First-principles data

TiCo6Si6 (#191), (10-11) facet, 7.3 Å film | DFT (r2SCAN) (remark: doubtful) | N(E) within ~0.2 eV of E_F: 0.567 states/eV per atom | spin polarization near E_F: -8.83 % | largest local magnetic moment (spin contribution): 1.546 μB
IrNi4, (100) film, about 8 Å thick ({310} on the underlying cubic axes), with Pt for the outermost Ni | vdW-DF-cx | N(E) within ~0.2 eV of E_F: 1.691 states/eV per atom | spin polarization near E_F: -12.76 % | largest local magnetic moment (spin contribution): 0.572 μB
Ti2AlO5 (#63), (001) facet, 19.3 Å film | DFT (PBEsol) | N(E) within ~0.2 eV of E_F: 0.541 states/eV per atom
BaAgGaGe2 (#119), (100) facet, 6.9 Å film | DFT-LDA | N(E) within ~0.2 eV of E_F: 0.401 states/eV per atom
Pt5Ag6, (100) film, about 9 Å thick ({211} on the underlying cubic axes) | HSE03 | N(E) within ~0.2 eV of E_F: 0.412 states/eV per atom
WAs2 (C2/m), (010) surface, 8.2 Å film | DFT (PBEsol) | N(E) within ~0.2 eV of E_F: 0.533 states/eV per atom
Nb6WMo5 (#71), (001) facet, 20.3 Å film | BEEF-vdW | N(E) within ~0.2 eV of E_F: 0.756 states/eV per atom
Ta2Mo (#12), (100) facet, 12.0 Å film | hybrid DFT (HSE06) (remark: doubtful) | N(E) within ~0.2 eV of E_F: 0.848 states/eV per atom
UCu2Si2 (I4/mmm), (100) surface, 3.9 Å film | DFT-LDA | N(E) within ~0.2 eV of E_F: 1.974 states/eV per atom | spin polarization near E_F: 76.09 %
Ni2AsSe2 (P63/mmc), sheet, 1 layer | DFT-LDA | N(E) within ~0.2 eV of E_F: 0.540 states/eV per atom
BaIrGa2 (#166), (11-20) facet, 12.8 Å film | DFT (r2SCAN) | N(E) within ~0.2 eV of E_F: 0.563 states/eV per atom
Ag3In (#139), (100) facet, 8.3 Å film | optB88-vdW (remark: doubtful) | N(E) within ~0.2 eV of E_F: 0.310 states/eV per atom
Co2PtSi2, thin (100)-oriented layer, about 13 Å thick (on the ordered crystal's own axes) | DFT (r2SCAN) | N(E) within ~0.2 eV of E_F: 0.699 states/eV per atom
Y6AuSe5 (#12), (010) facet, 12.1 Å film | hybrid DFT (HSE06) | N(E) within ~0.2 eV of E_F: 0.321 states/eV per atom
EuHg (#221), (110) facet, 10.7 Å film | HISS (remark: doubtful) | N(E) within ~0.2 eV of E_F: 0.609 states/eV per atom
La4AgZn2Al (#166), (10-10) facet, 6.1 Å film | DFT (PBEsol) | N(E) within ~0.2 eV of E_F: 0.905 states/eV per atom
CoNi2Zn (#166), (11-20) facet, 7.5 Å film | vdW-DF2 | N(E) within ~0.2 eV of E_F: 1.189 states/eV per atom | spin polarization near E_F: -59.58 % | largest local magnetic moment (spin contribution): 1.813 μB
Mg3PtGa3Ge2 (#189), (10-10) facet, 5.8 Å film | hybrid DFT (HSE06) | N(E) within ~0.2 eV of E_F: 0.269 states/eV per atom
NbNiGe (#62), (010) facet, 7.5 Å film | r²SCAN+rVV10 | N(E) within ~0.2 eV of E_F: 0.837 states/eV per atom
Pd2P (#225), (111) facet, 19.6 Å film | DFT (PBEsol) | N(E) within ~0.2 eV of E_F: 0.649 states/eV per atom
Sr4Mg3Zn2 (C2/m), (110) surface, 12.8 Å film | r²SCAN+rVV10 | N(E) within ~0.2 eV of E_F: 0.859 states/eV per atom
Mg2RuSn (#194) | DFT (PBEsol) | N(E) within ~0.2 eV of E_F: 0.602 states/eV per atom | G_VRH: 38.94 GPa | VRH Young's modulus: 102.3 GPa | stiffness matrix element C11: 180.4 GPa | stiffness matrix element C12: 105.6 GPa | stiffness matrix element C13: 40.32 GPa
BaZn2Sb2 (#129), (100) facet, 12.6 Å film | hybrid DFT (HSE06) (remark: doubtful) | N(E) within ~0.2 eV of E_F: 0.292 states/eV per atom
Zr2Ni4InGa (#164), (10-10) facet, 7.2 Å film | vdW-DF2 | N(E) within ~0.2 eV of E_F: 0.753 states/eV per atom
BaRh2In (#166), (11-20) facet, 6.9 Å film | hybrid DFT (HSE06) | N(E) within ~0.2 eV of E_F: 0.418 states/eV per atom
Pd5Ag2 (#15), (001) facet, 7.1 Å film | r²SCAN+SOC | N(E) within ~0.2 eV of E_F: 1.482 states/eV per atom
LaCoAs2 (#129) | DFT (PBEsol) | N(E) within ~0.2 eV of E_F: 0.618 states/eV per atom | spin polarization near E_F: 24.86 % | largest local magnetic moment (spin contribution): 0.348 μB
Pd2NiTe6 (#12) | DFT (PBEsol) | N(E) within ~0.2 eV of E_F: 0.519 states/eV per atom
TiVMoCo (#216), (110) facet, 4.2 Å film | DFT-LDA | N(E) within ~0.2 eV of E_F: 1.015 states/eV per atom
Rh8Al (#139), (110) facet, 22.7 Å film | vdW-DF2 | N(E) within ~0.2 eV of E_F: 1.506 states/eV per atom
Hf2MnRh (#123) | PBEsol+SOC | N(E) within ~0.2 eV of E_F: 0.266 states/eV per atom
ordered Mg0.75Zn0.25Ga (#71), (100) facet, 6.0 Å film | DFT (PBEsol) | N(E) within ~0.2 eV of E_F: 0.400 states/eV per atom